- palladium [Fm-3m, no. 225], substitutional gold impurity, 1-in-27 replacement: PBEsol (remark: doubtful: it includes the strain energy of another functional's geometry) ΔE_sub -0.12 eV
- tantalum(III) nitride [P63/mmc, no. 194], carbon substitutional on nitrogen, 1-in-18 replacement: LAK (remark: doubtful: it includes the strain energy of another functional's geometry) ΔE_sub 1.07 eV
- δ-Al3Ni2, zinc substitutional on aluminum (11-fold site), 1-in-18 replacement: PBE ΔE_sub 0.80 eV
- monoclinic lithium metaborate, chlorine substitutional on oxygen (4-fold site), 1-in-16 replacement: r²SCAN ΔE_sub 5.02 eV
- ordered MoS0.5SeTe0.5 [P3m1, no. 156], phosphorus substitutional on tellurium, 1-in-4 replacement: PBE+D3(BJ) ΔE_sub 0.21 eV
- BiSbSeTe2 [R3m], Ge substituting for Sb, 1 in 7: r2SCAN+rVV10 (remark: doubtful: it includes the strain energy of another functional's geometry) ΔE_sub 0.61 eV
- chalcostibite copper antimony disulphide, lead substitutional on antimony, 1-in-8 replacement: PBE ΔE_sub -0.23 eV
- ScInGa2O6 [P-3m1], Ge substituting for Ga, 1 in 6: r2SCAN+rVV10 ΔE_sub 2.41 eV